Computed values

MgZr2TiC (P4/mmm) by DFT (r2SCAN) => bulk modulus K 126 GPa